Crystal  Case  Theory  Remark  Result
the reaction NHNH* → 2 NH* on Ru(10-11)  -  rev-vdW-DF2  this method missed its lab check  activation barrier from the adsorbed reactant 0.57 eV; energy of the transition state relative to the gas-phase reactant -2.84 eV
dissociation of adsorbed MoI2 into adsorbed MoI and I on N-precovered Mo(110) (10.7 N atoms per nm²)  1.12 nm² cell  optB88-vdW//rev-vdW-DF2  the same calculation in rev-vdW-DF2 missed its lab check on clean surfaces' barriers; the surface itself rearranges; the layer has a lower arrangement that the search missed; the barrier may be too high, as the path starts above the reactants' lowest state; the layer rearranges into a higher form than its reference, and a lower one may exist  activation barrier from the adsorbed reactant 1.57 eV